Simulation summary

r²SCAN gives B$_{2}$Ba$_{2}$MnO$_{6}$ (C2/m) (AFM, alternating (001) planes) a magnetization M of 0.00 μ_B/atom.
HSE gives Ge$_{2}$Ir$_{2}$U (I4/mmm) (remark: not the ground state) a magnetization M of 0.60 μ_B/atom.
GGA-PBEsol predicts that Mn6SiGeC2 (I-42m) (+3% biaxial strain in the (001) plane) (remark: doubtful) has a magnetization M of 0.19 μ_B/atom.
HSE gives Cr$_{5}$RbS$_{8}$ (C2/m) (+1.5% biaxial strain in (001), no Poisson relaxation) a magnetization M of 1.07 μ_B/atom.